Calculated properties

Calculations on a Sn atom (bonded to 4 N, and to Si and Ni of the surface) of intact adsorbed Sn(NMe2)4 on bare, unpassivated NiSi(010) (space group No. 62, Pnma setting, b shortest) (0.44 nm⁻² coverage) with RPBE ΔSCF on r2SCAN+rVV10 geometries (remark: not checked against measurements; the thin slab distorts; the surface is metastable, as it has a lower form; at best metastable, as a reacted form is lower) yield a core-level Sn 3d5/2 binding-energy shift (relative to Sn bonded to 4 N in gaseous Sn(NMe2)4, after adding the adsorbate-free surface's work function) of -1.65 eV.

Calculations on a Sn atom (bonded to 4 Cl) of gaseous tin tetrachloride (SnCl4) (isolated molecule) with all-electron r2SCAN ΔSCF on r2SCAN+rVV10 geometries yield a core-level Sn 3d5/2 binding-energy shift (relative to Sn bonded to 4 C in gaseous SnMe4) of 3.70 eV.